Computed values

Crystal  Space group  System  measured  Theory  Remark  Calculated band-gap energy [eV]
CaAg2S4  I41/a  -  -  r²SCANh  -  0.5
KAsSe3  Immm  -  -  B3LYP  -  1.4
AgAlGeS4  I-4  -2% [001] uniaxial strain  -  DFT (PBEsol)  -  2.0
Na2ZrSeO6  R-3  (0001) in-plane biaxial strain of +2%, no out-of-plane cell relaxation  -  DFT (r2SCAN)  -  2.1
La3B2C2N2  C2/m  -  -  HSE12  -  0.0
D022 VPt3  I4/mmm  spins alternating (001) planes  -  DFT (r2SCAN)  -  0.0
Si5Ge3Sn2  Cm  -  -  mBJ  -  0.6
MgNi2O3  Cmmm  lattice fixed to that of MgCu2O3  -  DFT (r2SCAN)  -  0.0
Cd2Sn2HgTe5  P1  -  -  hybrid DFT (HSE06)  -  0.0
MoIrAu  P21/m  -  -  hybrid DFT (HSE06)  -  0.0
YAlGeO5  Pbam  (010) in-plane biaxial strain of +4.5%, no out-of-plane cell relaxation  -  DFT (PBEsol)  -  3.5
Ge4SSeTe2  C2/m  -  -  DFT (PBEsol)  doubtful: the gap is so narrow that the bands may be crossed or inverted  0.1
BaSiTe3  C2/m  -  -  hybrid DFT (HSE06)  -  1.7
In2HfSiO7  Cm  +1.6% [001] uniaxial strain  -  DD-r²SCANH  -  5.7
Mn5Fe2Co7  P4/mmm  -  -  DFT (r2SCAN)  -  0.0
MnFe8Pd2Ni  Pmm2  +2.4% [001] uniaxial strain, lateral dimensions fixed  -  DFT (r2SCAN)  -  0.0
TaRuCoGa  F-43m  +1% biaxial strain in the (111) plane  -  OFR2  -  0.0
RbLiCuAs  P21/m  +2% biaxial strain in the (001) plane  -  hybrid DFT (HSE06)  -  1.2
fcc argon  Fm-3m  under an applied pressure of 1.5 GPa  Ar (fcc, Fm-3m) at ambient pressure: band gap = 14.2 eV  HSE06+D3  -  10.5
Sc2Fe2Ge3  Cmcm  -  -  DFT (r2SCAN)  -  0.0
V4Te3Se5  Pm  -  -  hybrid DFT (HSE06)  -  0.0
TlSe-type InGaSe2  -  +2.4% [110] uniaxial strain, lateral dimensions fixed  -  HISS  -  0.4
As2S2Se  R3m  -  As2S2Se (amorphous): optical gap = 2.1 eV  DD-RSH-CAM  -  1.0
Ac2SiI2  P-3m1  -2% isotropic strain within the (0001) plane  -  r²SCANh  -  0.8